Computed values

Calculations on the reaction Ru(CH3NC(CH3)NCH2)* → Ru* + CH3NC(CH3)NCH2* on Ru(10-15) with optB88-vdW//rev-vdW-DF2 (remark: the same calculation in rev-vdW-DF2 missed its lab check; the barrier may be too low, as DFT didn't follow the whole path) yield an E<sub>TS</sub> − E<sub>IS</sub>, with the adsorbed reactant as initial state of 0.71 eV. With r2SCAN+rVV10//rev-vdW-DF2, we obtain for the CHCHCHCHCHC* → CHCHCHC* + C<sub>2</sub>H<sub>2</sub>* step on the Al-terminated (110) facet of γ-TiAl (remark: the same calculation in rev-vdW-DF2 missed its lab check; the slab's lower magnetic state isn't used) an E<sub>TS</sub> − E<sub>IS</sub>, with the adsorbed reactant as initial state of 0.96 eV. Calculations on the decomposition of surface-bound (CH₃)₂NNH₂ to surface-bound CH₃N(CH₂)NH₂ and H on Mo(110) with 1.8 coadsorbed CH₂CHCHCH₂ per nm² (1.12 nm² cell) with RPBE//rev-vdW-DF2 yield an E<sub>TS</sub> − E<sub>IS</sub>, with the adsorbed reactant as initial state of 0.48 eV and a coverage-induced shift of the transition-state energy from its clean-surface value, both relative to the gas phase of 0.36 eV. Calculations on the reaction Ni(Cp)* → Ni(cyclo[CCHCHCHCH])* + H* on Ni/Si-terminated NiSi(111) with RPBE//rev-vdW-DF2 (remark: a much lower path may exist) yield an E<sub>TS</sub> − E<sub>IS</sub>, with the adsorbed reactant as initial state of 1.89 eV. With rev-vdW-DF2, we obtain for the reaction CH3C(CH2)CH2* → tmm* + H* on Ru/Si-terminated CsCl-type RuSi(110) (tmm: trimethylenemethane) (remark: this method missed its lab check) an E<sub>TS</sub> − E<sub>IS</sub>, with the adsorbed reactant as initial state of 1.10 eV. With rev-vdW-DF2, we obtain for the reaction NH3* → NH2* + H* on Si-terminated TiSi(210) (axes b < c < a) (remark: this method missed its lab check) an E<sub>TS</sub> − E<sub>IS</sub>, with the adsorbed reactant as initial state of 1.28 eV and an E<sub>a</sub>,app (from the gas-phase reactant) of 0.08 eV. With RPBE//rev-vdW-DF2, we obtain for *AlFI<sub>2</sub> → *AlFI + *I on Al<sub>3</sub>Ta(110) (Al-terminated) an E<sub>TS</sub> − E<sub>IS</sub>, with the adsorbed reactant as initial state of 0.49 eV and an E<sub>a</sub>,app (from the gas-phase reactant) of -1.24 eV. Calculations on the reaction C2H4* → 2 CH2* on W(110) with RPBE//rev-vdW-DF2 yield an E<sub>TS</sub> − E<sub>IS</sub>, with the adsorbed reactant as initial state of 0.84 eV and an E<sub>a</sub>,app (from the gas-phase reactant) of -0.21 eV. With r2SCAN+rVV10//rev-vdW-DF2, we obtain for BN* → B* + N* on the Si-terminated (011) facet of RhSi (MnP structure type, axes b < a < c) (remark: the same calculation in rev-vdW-DF2 missed its lab check) an E<sub>TS</sub> − E<sub>IS</sub>, with the adsorbed reactant as initial state of 2.95 eV. With optB88-vdW//rev-vdW-DF2, we obtain for the reaction Rh(cod)(Cp)* → Rh(Cp)* + cod* on Rh(111) precovered with 5.7 NH per nm² (1.57 nm² cell, cod: 1,5-cyclooctadiene) (remark: the same calculation in rev-vdW-DF2 missed its lab check on clean surfaces' barriers; DFT didn't follow the whole path) an E<sub>TS</sub> − E<sub>IS</sub>, with the adsorbed reactant as initial state of 2.20 eV and an E<sub>a</sub>,app (from the gas-phase reactant) of 0.95 eV. Calculations on the bond-breaking step that turns adsorbed CH<sub>3</sub>CH<sub>2</sub>CH<sub>2</sub>CH<sub>2</sub> into adsorbed CH<sub>3</sub>CH<sub>2</sub>CH<sub>2</sub>CH plus hydrogen adatom on Co/Si-terminated CoSi(100) with RPBE//rev-vdW-DF2 yield an E<sub>TS</sub> − E<sub>IS</sub>, with the adsorbed reactant as initial state of 0.61 eV. Calculations on dissociation of adsorbed SiIOC(CH<sub>3</sub>)(CHC(CH<sub>3</sub>)(O)) into adsorbed SiOC(CH<sub>3</sub>)(CHC(CH<sub>3</sub>)(O)) and an adsorbed I atom on the Si-terminated (111) surface of NiSi<sub>2</sub> with optB88-vdW//rev-vdW-DF2 (remark: the same calculation in rev-vdW-DF2 missed its lab check; close to its periodic image, so may depend on the cell's size) yield an E<sub>TS</sub> − E<sub>IS</sub>, with the adsorbed reactant as initial state of 0.25 eV. With optB88-vdW//rev-vdW-DF2, we obtain for the reaction cyclo[CH2CHCHCHCHCH]* → C6H6* + H* on Co(0001) (remark: the same calculation in rev-vdW-DF2 missed its lab check) an E<sub>TS</sub> − E<sub>IS</sub>, with the adsorbed reactant as initial state of 0.50 eV. With rev-vdW-DF2, we obtain for *SiClN(CH<sub>3</sub>)<sub>2</sub> → *SiN(CH<sub>3</sub>)<sub>2</sub> + *Cl on NbSi<sub>2</sub>(10-12) (Si-terminated) (remark: this method missed its lab check) an E<sub>TS</sub> − E<sub>IS</sub>, with the adsorbed reactant as initial state of 0.70 eV. With r2SCAN+rVV10//rev-vdW-DF2, we obtain for the reaction CH3C(CH)OH* → CH2C(CH)OH* + H* on Ni(111) (remark: the same calculation in rev-vdW-DF2 missed its lab check) an E<sub>TS</sub> − E<sub>IS</sub>, with the adsorbed reactant as initial state of 0.71 eV. Calculations on the surface reaction CH<sub>3</sub>CH* → CH<sub>2</sub>CH* + H* on the Si-terminated PtSi(011) surface (axes b < a < c) with optB88-vdW//rev-vdW-DF2 (remark: the same calculation in rev-vdW-DF2 missed its lab check) yield an E<sub>TS</sub> − E<sub>IS</sub>, with the adsorbed reactant as initial state of 0.41 eV. With rev-vdW-DF2, we obtain for the bond-breaking step that turns adsorbed AlH(CH<sub>3</sub>)<sub>2</sub>Cl into adsorbed Al(CH<sub>3</sub>)<sub>2</sub>Cl plus hydrogen adatom on Al/Rh-terminated RhAl(110) (remark: this method missed its lab check; a bond is so stretched that an adsorbate may be little more than its pieces) an E<sub>TS</sub> − E<sub>IS</sub>, with the adsorbed reactant as initial state of 0.01 eV. Calculations on the reaction CH2C* → CH2* + C* on Ir(111) with r2SCAN+rVV10//rev-vdW-DF2 (remark: the same calculation in rev-vdW-DF2 missed its lab check; further bonds break past the saddle) yield an E<sub>TS</sub> − E<sub>IS</sub>, with the adsorbed reactant as initial state of 1.92 eV. Calculations on *SiCl<sub>3</sub>CH<sub>3</sub> → *SiCl<sub>2</sub>CH<sub>3</sub> + *Cl on Mo<sub>3</sub>Si(110) (Si-terminated) with rev-vdW-DF2 (remark: this method missed its lab check) yield an E<sub>TS</sub> − E<sub>IS</sub>, with the adsorbed reactant as initial state of 0.33 eV and an E<sub>a</sub>,app (from the gas-phase reactant) of -0.15 eV. With r2SCAN+rVV10//rev-vdW-DF2, we obtain for the elementary step MoO(OH)N* → MoON* + OH* on the Mo/N termination of β-Mo<sub>2</sub>N(001) (remark: the same calculation in rev-vdW-DF2 missed its lab check) an E<sub>TS</sub> − E<sub>IS</sub>, with the adsorbed reactant as initial state of 1.09 eV. Calculations on the MoSi<sub>2</sub>(10-11) surface reaction CH<sub>3</sub>C(CH)CH<sub>2</sub>* → CH<sub>3</sub>C(CH)CH* + H* (hexagonal crystal structure, Si-terminated slab) with RPBE//rev-vdW-DF2 yield an E<sub>TS</sub> − E<sub>IS</sub>, with the adsorbed reactant as initial state of 0.83 eV. Calculations on the reaction C2H5* → CH3CH* + H* on Si-terminated CoSi2(111) with RPBE//rev-vdW-DF2 yield an E<sub>TS</sub> − E<sub>IS</sub>, with the adsorbed reactant as initial state of 0.79 eV. Calculations on SiCl<sub>3</sub>CH<sub>3</sub>* → SiCl<sub>2</sub>CH<sub>3</sub>* + Cl* on the Si-terminated C54-TiSi<sub>2</sub>(111) surface with r2SCAN+rVV10//rev-vdW-DF2 (remark: the same calculation in rev-vdW-DF2 missed its lab check) yield an E<sub>TS</sub> − E<sub>IS</sub>, with the adsorbed reactant as initial state of 0.84 eV and an E<sub>a</sub>,app (from the gas-phase reactant) of 0.44 eV. With RPBE//rev-vdW-DF2, we obtain for the dissociation of adsorbed Ta(NH<sub>2</sub>)F<sub>4</sub> to adsorbed TaF<sub>4</sub> and NH<sub>2</sub> on N-terminated ε-TaN(10-11) (remark: an earlier saddle may be higher) an E<sub>TS</sub> − E<sub>IS</sub>, with the adsorbed reactant as initial state of 0.73 eV.